Calculated properties

Si(110) surface with a single H on each top-layer Si atom versus an amorphous HfO2 surface with 6.7 OH per nm², initial uptake of MoO2Cl2 with no inhibitor, precursor at 10 Pa / transition-state theory on rev-vdW-DF2//r²SCAN+rVV10 (no better than guessing on published processes) (remark: this method missed its lab check on sticking probabilities; first steps on ideal surfaces, not a film's selectivity; one patch of a glass that a learned potential made; the limits are for a further step that takes 1 s or no time; this approach missed its lab check on selectivity) / lower bound of the common logarithm of the ratio of the uptake rate on H-terminated Si(110) to that on HfO2 at 250 °C -13.8 / lower bound of the common logarithm of the ratio of the uptake rate on H-terminated Si(110) to that on HfO2 at 400 °C -14.2 / lower bound of the common logarithm of the ratio of the uptake rate on H-terminated Si(110) to that on HfO2 at 550 °C -11.9 / upper limit of log10[r(Si(110)-H)/r(HfO2)] at 550 °C -7.5